First-principles data

r2SCAN+rVV10 gives the reaction B-C + H2 → B-H + H-C of one molecule with one B-C bond in amorphous Si28B24N54C8H10 cell representing SiBCN with 8 at.% H (one 1.72 Å bond chosen for a low-energy saddle point, first shell 1 N + 2 C around the attacked B and 4 B around the leaving C, whose remaining bonds make angles of 87°, 109° and 119° with that bond) (remark: the glass is a bond-switching model; other bonds change too; this glass's gap and easiest reactions may be those of defects) a zero-point correction to the transition-state energy (relative to the free gas and the empty glass) of 0.18 eV. r2SCAN+rVV10 gives the reaction Ti-O + H2O → Ti-OH + H-O of one molecule with one Ti-O bond in TiO2 glass (bond selected as typical, Ti–O distance 2.02 Å, first shell of 6 O for the attacked Ti and 3 Ti for the leaving O, Ti–O–Ti angles involving the bond 101°, 138°) (remark: a learned potential made the glass; other bonds change too; rough, as the saddle's unstable mode wasn't resolved; the attacked bond doesn't fully break; a higher saddle may lie on the way) a zero-point correction to the transition-state energy (relative to the free gas and the empty glass) of 0.07 eV. r2SCAN+rVV10 gives the reaction Si-H + NH3 → Si-NH2 + H2 of one molecule with one Si-H bond in Si46N32C26H28 model of a-SiCN:H at 21 at% H (one site selected for low TS energy, d(Si–H) = 1.49 Å, attacked Si with 1 H and 3 N neighbors, leaving H with 1 Si) (remark: the glass is a bond-switching model; other bonds change too; this glass's gap and easiest reactions may be those of defects; the highest of 2 saddles) a zero-point correction to the transition-state energy (relative to the free gas and the empty glass) of -0.02 eV. r2SCAN+rVV10 predicts that the reaction Ga-O + H2 → Ga-H + H-O of one molecule with one Ga-O bond in InGaZnO4 glass (at one 1.86 Å bond picked as typical, with the attacked Ga bonded to 4 O, and the leaving O to 2 Ga, 1 Zn and 1 In at angles of 83°, 98° and 116° to the bond) (remark: a learned potential made the glass; other bonds change too; reducing the cations instead may be far more favourable; the attacked bond doesn't fully break) has a zero-point correction to the transition-state energy (relative to the free gas and the empty glass) of 0.13 eV and a zero-point correction to the reaction energy (from the free gas and the empty glass) of 0.23 eV.